Simulation summary

At the LAK on r²SCAN geometries level, an In atom (bonded to 6 O; 3.93 Å from the defect) at an O vacancy holding one H (charge +1; as H on metal; the missing O was bonded to 3 In and 1 Zn; nearest metals Zn at 1.9 Å, In at 2.0 Å, In at 2.4 Å, In at 2.4 Å and Ga at 3.5 Å) in amorphous-phase InGaZnO4 (remark: such values missed their lab check, which had only other elements; a learned potential made the glass) shows a nuclear quadrupole interaction constant C_Q(¹¹⁵In) of -376 MHz.